Simulation summary

A C atom (in C3H7Cl2Si; bonded to 2 H, C and Si) of reacted Si(nPr)Cl3 (split into C3H7Cl2Si (on O) and Cl (on Si)) on dried amorphous SiO2 substrate with exposed, strained silicon sites and 1.4 × 10¹⁴ free OH groups per cm² (coverage 0.69 per nm²) was studied in r2SCAN+rVV10 (remark: one small patch, and a learned potential made the glass; the surface is metastable, as it has a lower form; other products may be lower), where its length of the C–H bond equals 1.10 Å, its bond distance R(C–C) equals 1.53 Å, its length of the C–Si bond equals 1.84 Å and its perpendicular height above the outermost heavy atom of the adsorbate-free substrate equals 1.8 Å. Within r2SCAN+rVV10, a C atom (in C2H6AlO3; bonded to 3 H and Al) of the adsorbed product of the step O-AlMe2* + O3 → O-AlMe(CH2-OOOH)* (earlier: AlMe3 monomer binds at O-H and loses Me as CH4) on hydroxylated α-Al2O3(0001), with 15.3 bridging OH per nm² (coverage 0.73 per nm²) (remark: the product may have lower forms) is found to have a length of the C–H bond of 1.10 Å, a length of the C–Al bond of 1.99 Å and a perpendicular height above the outermost heavy atom of the adsorbate-free substrate of 2.7 Å. A C atom (in C9H24HfN3; bonded to 3 H and C; one of 3 alike) of the adsorbed product of the step O-H* + Hf(NEtMe)4 → O-Hf(NEtMe)3* + HNEtMe on hydroxylated monoclinic HfO2 (001) facet with 7.6 μ-OH groups per nm² (coverage 0.95 per nm²) was studied in r2SCAN+rVV10 (remark: the product may have lower forms), where its length of the C–H bond equals 1.09 Å, its bond distance R(C–C) equals 1.53 Å and its perpendicular height above the outermost heavy atom of the adsorbate-free substrate equals 3.8 Å. A C atom (bonded to 3 H and Si; C-Si 1.86 Å; one of 2 alike) of intact adsorbed SiMe3(NEt2) on (2×2)-O_hcp/Ru(0001) at θ_O = 0.25 (coverage 0.99 per nm²) was studied in r2SCAN+rVV10, where its length of the C–H bond equals 1.09 Å and its perpendicular height above the outermost heavy atom of the adsorbate-free substrate equals 3.1 Å. Within r2SCAN+rVV10, a C atom (in C6H15O3Si; bonded to 3 H and C; one of 3 alike) of reacted Si(OEt)4 (split into C6H15O3Si (on Si) and C2H5O (on Si)) on clean Si(100)-p(2×2) surface with asymmetric dimers (coverage 0.85 per nm²) (remark: other products may be lower) is found to have a length of the C–H bond of 1.09 Å, a bond distance R(C–C) of 1.50 Å and a perpendicular height above the outermost heavy atom of the adsorbate-free substrate of 2.0 Å. A C atom (in C5H5; bonded to H and 2 C, and to Ir of the surface; C-C 1.43 to 1.49 Å, C-surface Ir 2.18 Å; one of 4 alike) of the adsorbed product of the step RuCp2 → Ru(C5H5)* + C5H5* on bare Ir(111) (coverage 0.98 per nm²) was studied in r2SCAN+rVV10 (remark: the product may have lower forms), where its length of the C–H bond equals 1.08 Å and its perpendicular height above the outermost heavy atom of the adsorbate-free substrate equals 2.2 Å. Within r2SCAN+rVV10, a C atom (in C2H6Al; bonded to 3 H and Al; one of 2 alike) of reacted AlMe3 (split into C2H6AlF (with F from the slab, with no bond to the surface) and CH3 (on Si)) on β-Si3N4(0001) with 6.0 F and 6.0 NH per nm² (coverage 0.67 per nm²) (remark: other products may be lower) is found to have a length of the C–H bond of 1.09 Å, a length of the C–Al bond of 1.94 Å and a perpendicular height above the outermost heavy atom of the adsorbate-free substrate of 2.7 Å. Within r2SCAN+rVV10, a C atom (bonded to 3 H and N; one of 2 alike) of intact adsorbed HNMe2 on bare a-InGaZnO4 surface (coverage 0.86 per nm²) (remark: one small patch, and a learned potential made the glass) is found to have a length of the C–H bond of 1.09 Å, a length of the C–N bond of 1.48 Å and a perpendicular height above the outermost heavy atom of the adsorbate-free substrate of 1.0 Å. Within r2SCAN+rVV10, a C atom (in C3H5O2; bonded to 3 H and C) of reacted EtCOOH (split into C3H5O2 (on Zr) and H (on O)) on hydroxylated monoclinic ZrO2(-111), with 4.5 bridging OH per nm² (coverage 0.75 per nm²) (remark: other products may be lower) is found to have a length of the C–H bond of 1.09 Å, a bond distance R(C–C) of 1.52 Å and a perpendicular height above the outermost heavy atom of the adsorbate-free substrate of 2.2 Å. Within r2SCAN+rVV10, a C atom (in C2H5O; bonded to 2 H, O and C) of reacted SiMe3(OEt) (split into C3H9Si (on O) and C2H5O (on Mo)) on Mo(110)-(2×1) with 0.5 ML of O in threefold hollow sites (coverage 0.89 per nm²) (remark: other products may be lower) is found to have a length of the C–H bond of 1.09 Å, a length of the C–O bond of 1.45 Å, a bond distance R(C–C) of 1.51 Å and a perpendicular height above the outermost heavy atom of the adsorbate-free substrate of 1.7 Å. Within r2SCAN+rVV10, a C atom (in C2H6Al; bonded to 3 H and Al) of reacted AlMe3 (split into C2H6Al (on Ni and Si) and CH3 (on Si)) on bare NiSi (010) substrate (Pnma axes, b < a, c) (coverage 0.89 per nm²) (remark: the thin slab distorts; the surface is metastable, as it has a lower form; other products may be lower) is found to have a length of the C–H bond of 1.09 Å, a length of the C–Al bond of 1.95 Å and a perpendicular height above the outermost heavy atom of the adsorbate-free substrate of 3.6 Å. Within r2SCAN+rVV10, a C atom (in C6H5CoO; bonded to H, 2 C and Co; one of 5 alike) of the adsorbed product of the step CoCp(CO)2 → Co(C5H5)(CO)* + CO* on clean W(110) surface (coverage 0.88 per nm²) (remark: the product may have lower forms) is found to have a length of the C–H bond of 1.08 Å, a bond distance R(C–C) of 1.42 Å, a length of the C–Co bond of 2.10 Å and a perpendicular height above the outermost heavy atom of the adsorbate-free substrate of 3.7 Å.